Task: estimate the PBEsol result for the step running along the [1-11] direction on the (110) facet of ruthenium monoaluminide (RuAl) [Pm-3m] (non-reconstructed (6 5 -1) vicinal slab, 1 ML step height, 13.4 Å terrace width).
Answer: decrease in step formation energy per step period upon structural relaxation 196 meV, number of extra broken bonds per step period relative to the terraces (3.09 Å cutoff) 4, period along the step edge 5.16 Å and height of the surface step 2.11 Å

Q: What does B2GP-PLYP-D3(BJ)//ωB97X-D3(BJ) give for the gas-phase dissociative ionization e⁻ + Si(NMe2)3 → Si(NMe2)2⁺ + NMe2 + 2 e⁻ (remark: not checked against measurements)?
A: The thermochemical onset at 0 K is 9.40 eV.

Q: What does optB88-vdW//rev-vdW-DF2 give for Ru(C2H5)Cp(CO)2 adsorbed on Ru(0001) precovered with 5.0 C2H5 per nm² (A = 1.59 nm²) (remark: the search may have missed a lower arrangement of the layer; a rough estimate, and no saddle; the path's top lies elsewhere)?
A: The energy cost of forcing the molecule through the layer, with respect to the gas is 0.10 eV.

Q: What does PBEsol on rescaled r2SCAN geometries give for a freestanding (010) thin film (t = 1.17 nm) of nickel monosilicide (NiSi) [Pnma] (7 layers of atoms, upper face decorated with ordered oxygen adatoms (3.5 nm⁻²), J ∥ [001], T = 300 K) (remark: not checked against measurements)?
A: The conductance per unit width in the ballistic limit is 5.27 G₀/nm, the Sharvin conductance per unit cross section GSh/A is 0.350 ×10¹⁵ S/m², the ballistic conductance per unit area relative to bulk is 0.685, the relative conductivity σ/σ_bulk (constant-τ approximation, same τ for both) is 0.336 and the ballistic conductance normalised by that of the bare film for the same transport direction is 0.766.

Q: What does transition-state theory on optB88-vdW//r2SCAN+rVV10 give for the reaction Hf(NO3)4 → HfN3O10* + NO2* (in which further bonds part too) on pristine C54-TiSi2(001) (at a gas pressure of 10 Pa, in a 1.57 nm² simulation cell) (remark: r2SCAN+rVV10 missed its lab check on sticking probabilities; a lower, reacted state exists; an upper limit; no saddle was found; the slab has a lower form)?
A: The log10 of the reaction probability at 250 °C is 0.0.

Task: estimate the PBE0-D3(BJ) on r2SCAN+rVV10 geometries result for the reaction Si-F + HF → Si-F + HF of one molecule with one Si-F bond in fluorosilicate glass (SiOF) with 7% F (modelled as Si36F8O68) (at one 1.58 Å bond picked for a low transition state, with the attacked Si bonded to F at 1.58, O at 1.60, O at 1.61 and O at 1.61 Å, and the leaving F to Si at 1.58 Å, the 1st of 2 such) (remark: not checked against measurements; the glass is a bond-switching model).
Answer: insertion energy of the intact molecule from the gas phase to a site beside the bond in the empty glass -0.33 eV

Q: What does ωB97X-D3(BJ) give for the transition state of the gas-phase reaction Ru(C6H6) + Si(OH)(NH2)3 → RuH(OSi(NH2)3)(C6H6) (triplet path; second reactant: a molecular model of a silanol on nitride; surface modeled: silicon nitride) (remark: another of the model's groups binds in the highest saddle, which may lie too low)?
A: The absolute frequency of the imaginary mode is 699 cm-1, the length of the additional Ru-N bond between the two reactants is 2.16 Å, the Ru–N Mayer BO (additional inter-reactant bond) is 0.45, the Hirshfeld charge of the first reactant fragment is 0.31 e and the spin density summed over the first reactant's atoms is 1.50.

Q: What does r2SCAN give for an O atom (bonded to 1 In and 2 Ga at 1.85 to 2.13 Å) (the 2nd highest in coupling of 3 such) in amorphous In-Ga oxide (In:Ga = 1:5) (defect-free, quenched sample 2) (remark: such values missed their lab check; a learned potential made the glass)?
A: The ¹⁷O QCC (C_Q) is 5.74 MHz and the electric-field-gradient (EFG) asymmetry η is 0.70.

Q: What does scalar-relativistic LDA give for a pair of neutral Ne and Cd atoms in vacuum (pair energy minus the sum of the isolated-atom energies, lowest state found) (remark: not checked against measurements)?
A: The pair potential V(r) at r = 0.2 Å is 8848.0 eV, the pair potential V(r) at r = 0.25 Å is 5440.0 eV, the pair potential V(r) at r = 0.3 Å is 3562.8 eV, the pair potential V(r) at r = 0.35 Å is 2469.4 eV, the pair potential V(r) at r = 0.4 Å is 1778.8 eV and the pair potential V(r) at r = 0.45 Å is 1294.7 eV.

Task: estimate the a collision-limit estimate on r2SCAN-D4//PBE0-D3(BJ) result for the gas-phase reaction TaCl4(StBu) → TaCl4 + StBu (remark: not checked against measurements).
Answer: upper-limit estimate of log10(k∞ / s⁻¹) at T = 200 °C -9.5, upper-limit estimate of log10(k∞ / s⁻¹) at T = 300 °C -4.4 and upper-limit estimate of log10(k∞ / s⁻¹) at T = 400 °C -0.9

Q: What does ωB97M-V//ωB97X-D3(BJ) give for the gas-phase dissociative electron attachment e⁻ + SiI(OMe) → Si(OMe) + I⁻ (remark: not checked against measurements)?
A: The thermochemical onset at 0 K is 0.23 eV.

Q: What does r2SCAN+rVV10 with HSE06 band edges give for Al in an interstitial position in α-germanium(II) telluride (remark: a lower state may be missing; such peaks were too low in GaN; this method missed its lab check on levels)?
A: The luminescence peak if a centre of charge +2 captures a hole radiatively is 0.23 eV.